Calculated properties

Ti2Zn in I4/mmm, tetragonal, fixed Hf2Zn cell / DFT-PBE / ρ × λ (directional average) 12.57 10⁻¹⁶ Ω m² / ab-plane ρ × λ 11.15 10⁻¹⁶ Ω m² / product of resistivity and electron mean free path along the c direction 16.89 10⁻¹⁶ Ω m² / Poisson's ratio from the Hill-averaged bulk and shear moduli 0.172 / longitudinal sound velocity v_l (polycrystalline) 4.433 km s⁻¹ / transverse sound velocity v_t of the polycrystalline aggregate 2.790 km s⁻¹
1T-vanadium(IV) selenide, fixed PtSe2 cell / PBE+D3(BJ) / ρ × λ (directional average) 13.31 10⁻¹⁶ Ω m² / ab-plane ρ × λ 10.28 10⁻¹⁶ Ω m² / product of resistivity and electron mean free path along the c direction 32.34 10⁻¹⁶ Ω m²
CuGa2In in P4/mmm, tetragonal / DFT-PBEsol / ρ × λ (directional average) 5.972 10⁻¹⁶ Ω m² / ab-plane ρ × λ 6.122 10⁻¹⁶ Ω m² / product of resistivity and electron mean free path along the c direction 5.692 10⁻¹⁶ Ω m² / Poisson's ratio from the Hill-averaged bulk and shear moduli 0.474
C2SiW in P3m1, trigonal / DFT-PBEsol / ρ × λ (directional average) 17.21 10⁻¹⁶ Ω m² / ab-plane ρ × λ 16.96 10⁻¹⁶ Ω m² / product of resistivity and electron mean free path along the c direction 17.71 10⁻¹⁶ Ω m² / Poisson's ratio from the Hill-averaged bulk and shear moduli 0.295 / longitudinal sound velocity v_l (polycrystalline) 6.716 km s⁻¹ / transverse sound velocity v_t of the polycrystalline aggregate 3.619 km s⁻¹
CoTiAl in I4mm / DFT-PBEsol / ρ × λ (directional average) 12.33 10⁻¹⁶ Ω m² / ab-plane ρ × λ 12.03 10⁻¹⁶ Ω m² / product of resistivity and electron mean free path along the c direction 12.98 10⁻¹⁶ Ω m² / Poisson's ratio from the Hill-averaged bulk and shear moduli 0.291 / longitudinal sound velocity v_l (polycrystalline) 6.755 km s⁻¹ / transverse sound velocity v_t of the polycrystalline aggregate 3.670 km s⁻¹
NbAl2 in P6/mmm / DFT-PBEsol / ρ × λ (directional average) 11.33 10⁻¹⁶ Ω m² / ab-plane ρ × λ 12.22 10⁻¹⁶ Ω m² / product of resistivity and electron mean free path along the c direction 9.898 10⁻¹⁶ Ω m² / Poisson's ratio from the Hill-averaged bulk and shear moduli 0.304 / longitudinal sound velocity v_l (polycrystalline) 6.645 km s⁻¹ / transverse sound velocity v_t of the polycrystalline aggregate 3.527 km s⁻¹
Cu2Co3 in P-3m1 / DFT-PBE / ρ × λ (directional average) 9.567 10⁻¹⁶ Ω m² / ab-plane ρ × λ 9.556 10⁻¹⁶ Ω m² / product of resistivity and electron mean free path along the c direction 9.590 10⁻¹⁶ Ω m²
B2 RhY / DFT-PBEsol / ρ × λ (directional average) 14.41 10⁻¹⁶ Ω m² / Poisson's ratio from the Hill-averaged bulk and shear moduli 0.358 / longitudinal sound velocity v_l (polycrystalline) 4.574 km s⁻¹ / transverse sound velocity v_t of the polycrystalline aggregate 2.149 km s⁻¹ / elastic-constant Debye temperature T_D 267.9 K
CoCu in Pmmn, orthorhombic / DFT-PBEsol / ρ × λ (directional average) 7.045 10⁻¹⁶ Ω m² / Poisson's ratio from the Hill-averaged bulk and shear moduli 0.319 / longitudinal sound velocity v_l (polycrystalline) 5.646 km s⁻¹ / transverse sound velocity v_t of the polycrystalline aggregate 2.911 km s⁻¹ / elastic-constant Debye temperature T_D 438.5 K
AgCd2Mg in Fm-3m, cubic / DFT-PBE / ρ × λ (directional average) 10.72 10⁻¹⁶ Ω m²
CoAlCu2 in P4mm, on the lattice of CoNiCu2 / DFT-PBEsol / ρ × λ (directional average) 8.031 10⁻¹⁶ Ω m² / ab-plane ρ × λ 7.078 10⁻¹⁶ Ω m² / product of resistivity and electron mean free path along the c direction 10.99 10⁻¹⁶ Ω m²
TiGa2 in P6/mmm / DFT-PBE / ρ × λ (directional average) 12.22 10⁻¹⁶ Ω m² / ab-plane ρ × λ 14.22 10⁻¹⁶ Ω m² / product of resistivity and electron mean free path along the c direction 9.534 10⁻¹⁶ Ω m²
MoNTa in R3m, rhombohedral / DFT-PBE / ρ × λ (directional average) 9.515 10⁻¹⁶ Ω m² / ab-plane ρ × λ 9.623 10⁻¹⁶ Ω m² / product of resistivity and electron mean free path along the c direction 9.306 10⁻¹⁶ Ω m² / Poisson's ratio from the Hill-averaged bulk and shear moduli 0.381 / longitudinal sound velocity v_l (polycrystalline) 5.499 km s⁻¹ / transverse sound velocity v_t of the polycrystalline aggregate 2.413 km s⁻¹
GeWZr in P3m1, trigonal / DFT-PBE / ρ × λ (directional average) 17.71 10⁻¹⁶ Ω m² / ab-plane ρ × λ 15.28 10⁻¹⁶ Ω m² / product of resistivity and electron mean free path along the c direction 26.00 10⁻¹⁶ Ω m² / Poisson's ratio from the Hill-averaged bulk and shear moduli 0.389 / longitudinal sound velocity v_l (polycrystalline) 4.305 km s⁻¹ / transverse sound velocity v_t of the polycrystalline aggregate 1.839 km s⁻¹
Ag2CuSn in Fm-3m, cubic / DFT-PBE / ρ × λ (directional average) 13.18 10⁻¹⁶ Ω m²
CoCuAl2 in P4/mmm / DFT-PBEsol / ρ × λ (directional average) 8.932 10⁻¹⁶ Ω m² / ab-plane ρ × λ 7.797 10⁻¹⁶ Ω m² / product of resistivity and electron mean free path along the c direction 12.60 10⁻¹⁶ Ω m² / Poisson's ratio from the Hill-averaged bulk and shear moduli 0.307 / longitudinal sound velocity v_l (polycrystalline) 6.511 km s⁻¹ / transverse sound velocity v_t of the polycrystalline aggregate 3.434 km s⁻¹